Calculated properties

crystal	symmetry	system	theory	remark	result
gallium nitride (GaN)	P63mc	As_N at the (0001) extrinsic stacking fault, net charge 0 e	DFT (r2SCAN)	not checked against measurements	segregation energy (on the site nearest the fault plane, negative if bound) -0.091 eV; segregation energy (on the lowest site near the fault, negative if bound) -0.104 eV; change in the fault energy per 1% of sites (estimated for a dilute random solution) -3.9 mJ/m²
tetragonal (P42/nmc) HfO2	-	clamped to the polar phase's (111) plane at 0% biaxial strain, in its own lowest orientation	r2SCAN+rVV10	-	effective coordination number of Hf 6.6; mean bond length of Hf 2.138 Å; effective coordination number of O 3.3; mean bond length of O 2.138 Å
one Mg atom on free-standing pristine monolayer h-BN	-	where it lands	r2SCAN+rVV10	-	Bader charge of Mg 0.06 e; Hirshfeld moment of Mg 0.00 μB; net spin moment 0 μB; shortest Mg-B distance 3.80 Å; shortest Mg-N distance 3.80 Å
cyclo[CH(SiH3)CHCHCHCH]* → (Cp)* + SiH3* on RhSi(011) (Si termination, structure type MnP, b < a < c)	-	-	harmonic transition-state theory on optB88-vdW//rev-vdW-DF2	the same calculation in rev-vdW-DF2 missed its lab check on barriers; it probably has a faster way to split; only an estimate, as no saddle converged	log10 of the backward rate constant in s⁻¹ (300 °C, per site at unit coverages) 4.9; log10 of the reaction probability per collision from the gas (300 °C) 0.0